DFT results

Calculations on tetragonal NbAsO5 in P4/n, No. 85 with r2SCAN yield an enthalpy of formation of -2.11 eV/atom.

With HSE03, we obtain for gamma-MoC (-1% biaxial strain in the (0001) plane) a near-Fermi-level density of states (DOS, window half-width ≈ 0.2 eV) of 0.164 states/eV per atom, an average vF of 6.234 10⁵ m/s, an E_strain of 5.702 meV/atom and a half-trace of the in-plane stress tensor (compression negative) of -9.193 GPa.